Simulation summary

benzotriazole adsorbed on bare Ru(0001), coverage 0.99 per nm², intact; r²SCAN+rVV10; sum of the net atomic Bader charges over the adsorbate -0.94 e; adsorbate-induced work-function shift, Δφ -1.21 eV
SiMe3(OEt) adsorbed on α-cristobalite SiO2(101) with 2.4 OSiMe3 and 2.4 OH per nm², coverage 0.61 per nm², intact; r²SCAN+rVV10 (remark: distant slab atoms move, so it may depend on the cell's size; one of several forms of this termination); sum of the net atomic Bader charges over the adsorbate 0.02 e; adsorption-induced vacuum level shift -0.28 eV